Calculated properties

Q: What does optB88-vdW give for a neutral selenium vacancy (site 5 of 5) in Hf3Sn2Se5Te5 [P1] (30-atom simulation cell)?
A: The density of states N(E) averaged over approximately EF ± 0.4 eV is 0.322 states/eV per atom.

Q: What does r2SCAN+rVV10 give for hexagonal VSi2?
A: The density of states N(E) averaged over approximately EF ± 0.4 eV is 0.442 states/eV per atom.

Q: What does PBEsol give for BaSi2 [P6/mmm]?
A: The density of states N(E) averaged over approximately EF ± 0.4 eV is 0.523 states/eV per atom.

Task: estimate the r2SCAN+D3(BJ) result for a neutral S-on-W antisite (next to 6 Se) in WVS2Se2 [P3m1] (36-atom cell).
Answer: density of states N(E) averaged over approximately EF ± 0.4 eV 0.306 states/eV per atom, spin polarisation near the Fermi level -26.79 %, net spin magnetization integrated over the cell 5.774 μB and maximum local spin moment 0.989 μB

Q: What does HSE06 give for Ta2Re4W [C2/m]?
A: The density of states N(E) averaged over approximately EF ± 0.4 eV is 0.500 states/eV per atom and the ΔH_mix relative to Ta2W5 (C2/m) and Ta2Re5 (C2/m) is -45.42 meV per atom.

Q: What does HSE06 give for Si substituting for Al (7-fold site) in Mg3Ag2Al7 [R-3m] (1 in 28) (remark: doubtful)?
A: The density of states N(E) averaged over approximately EF ± 0.4 eV is 0.279 states/eV per atom.

Q: What does r2SCAN+D3(BJ)-ATM give for the (100) face of TiCu2 [Cmcm] (slab thickness = 7.9 Å)?
A: The density of states N(E) averaged over approximately EF ± 0.4 eV is 1.013 states/eV per atom.

Task: estimate the PBEsol result for Ag10Au2AlSn3 [Pmm2] (large pair separation) (remark: doubtful).
Answer: density of states N(E) averaged over approximately EF ± 0.4 eV 0.274 states/eV per atom